{"compound": "LaPd8Cu4", "space_group": "I4/mmm", "system": "(111) surface", "method": "r2SCAN meta-GGA", "surface energy [J/m2]": 1.59}
{"compound": "gold scandium sulfide AuScS2", "space_group": "R-3m", "method": "HSE06 hybrid DFT", "computed least direct gap [eV]": 3.12, "density [g/cm³]": 5.53, "energy above competing phases [meV/atom]": 15}
{"compound": "lithium titanium silicate", "space_group": "Pnma", "method": "r2SCAN meta-GGA", "bulk modulus [GPa]": 112}
{"compound": "geikielite (MgTiO3)", "space_group": "R-3", "method": "PBE0", "computed band gap [eV]": 6.14, "experimental value": "band gap 3.7 eV (geikielite)"}
{"compound": "titanium tungsten molybdenum boride Ti3W2MoB4", "space_group": "Amm2", "method": "r2SCAN meta-GGA", "shear modulus [GPa]": 193, "Young's modulus [GPa]": 466}
{"compound": "Cd3BeTe4", "space_group": "P-43m", "method": "AMSET (r2SCAN's bands fitted to HSE06's, with spin-orbit coupling)", "share of polar phonons in the pure crystal's scattering of electrons at 300 K [%]": 97, "ratio of the best axis's peak power factor with electrons at 300 K by AMSET to the worst axis's at that doping": 1.0, "peak power factor with electrons at 300 K by AMSET along the best axis [μW/(cm K²)]": 7.0, "conductivity with 10¹⁹ electrons per cm³ at 300 K by AMSET [S/cm]": 694, "mobility with 10¹⁹ electrons per cm³ at 300 K by AMSET [cm²/(V s)]": 433}
{"compound": "tricalcium uranate", "space_group": "R-3", "system": "(01-12) face", "method": "r2SCAN meta-GGA", "ionization energy [eV]": 4.63}
{"compound": "Sb3S4Cl", "space_group": "C2/m", "method": "HSE06 hybrid DFT", "computed band gap [eV]": 1.88}
{"compound": "cadmium zinc telluride Cd4ZnTe5", "space_group": "R3m", "method": "r2SCAN+rVV10", "lattice thermal conductivity along a at 300 K by the Boltzmann equation in r2SCAN [W/(m K)]": 3.79, "lattice thermal conductivity along b at 300 K by the Boltzmann equation in r2SCAN [W/(m K)]": 3.79, "lattice thermal conductivity along c at 300 K by the Boltzmann equation in r2SCAN [W/(m K)]": 3.57, "free path beyond which half of the heat is carried at 300 K by the Boltzmann equation in r2SCAN [nm]": 95.8, "mean lattice thermal conductivity with one isotope of each element at 300 K by the Boltzmann equation in r2SCAN [W/(m K)]": 3.76, "share of the heat-carrying phonons' scattering that is by four-phonon collisions at 300 K by the Boltzmann equation in r2SCAN [%]": 28.8}
{"compound": "Tl3SiTe3", "space_group": "P-1", "method": "r2SCAN meta-GGA", "formation energy [eV/atom]": -0.34}
{"compound": "rock-salt lead(II) selenide", "method": "HSE06, on the structure from r2SCAN+rVV10", "electronic permittivity in HSE06": 16.61, "experimental value": "electronic permittivity 24 (cubic)"}
{"compound": "DyFeO3 orthoferrite", "method": "r2SCAN+U", "remark": "4f moments left out", "net magnetic moment [μB/atom]": 0.00}
{"compound": "magnesium zinc oxide Mg3ZnO4", "space_group": "Pm-3m", "method": "a thermal average over PBEsol's bands (fitted to HSE06's)", "electrons' conductivity mass on HSE06's bands [mₑ]": 0.311}
{"compound": "L12 In3Sc", "system": "(111) face", "method": "r2SCAN meta-GGA", "surface energy [J/m2]": 0.58}
{"compound": "intermetallic LaNiCuSn2", "space_group": "P4/nmm", "system": "(100) face, spin-unpolarized", "method": "r2SCAN meta-GGA", "work function [eV]": 4.10}
{"compound": "magnesium phosphide", "space_group": "P4_2/nmc", "method": "r2SCAN+rVV10", "shear modulus [GPa]": 29, "Young's modulus [GPa]": 75}
{"compound": "praseodymium zinc phosphide PrZn2P2", "space_group": "P-3m1", "method": "anisotropic Eliashberg theory in r2SCAN", "superconducting temperature by anisotropic Eliashberg theory in r2SCAN, with any correction for spin-orbit coupling [K]": 1.0}
{"compound": "intermetallic Ca2Pd2Cu", "space_group": "Immm", "method": "r2SCAN meta-GGA", "bulk modulus [GPa]": 73}
{"compound": "RuYCaSrO6", "space_group": "Pc", "method": "r2SCAN meta-GGA", "computed band gap [eV]": 1.20}
{"compound": "zinc orthotitanate", "space_group": "P4_322", "method": "derived from the Bethe-Salpeter equation (on r2SCAN's bands, from G0W0's gap), with any spin-orbit correction", "photon energy of the first bright exciton, with its try's spin-orbit shift [eV]": 4.23}
{"compound": "intermetallic TiNbCu", "space_group": "P4/nmm", "method": "r2SCAN meta-GGA", "width of the hyperbolic range of photon energy [eV]": 0.00, "chroma C*": 4, "lightness L*": 81, "redness a*": 4, "yellowness b*": 2, "least plasma energy over polarisations [eV]": 3.65}
{"compound": "Ti8C2N3", "space_group": "C2/m", "method": "r2SCAN meta-GGA", "formation energy [eV/atom]": -1.32}
{"compound": "Bi2Si3O9", "space_group": "P6_3/m", "method": "r2SCAN+rVV10", "largest acousto-optic figure of merit for longitudinal sound [10⁻¹⁵ s³/kg]": 4.24, "largest Brillouin figure n⁷p²/ρv [10⁻⁹ m² s/kg]": 149.6, "change of the mean refractive index with pressure [10⁻³ per GPa]": 8.79, "largest stress-optic coefficient [per TPa]": 3.20}
{"compound": "trirutile MoCr2O6", "system": "temperature: 300", "method": "r2SCAN+U", "share of the heat-carrying phonons' scattering that is by four-phonon collisions at 300 K by the Boltzmann equation in r2SCAN+U [%]": 2.9, "free path beyond which half of the heat is carried at 300 K by the Boltzmann equation in r2SCAN+U [nm]": 74.5, "rise in the lattice thermal conductivity in r2SCAN+U at 300 K with one isotope of each element [%]": 2.9}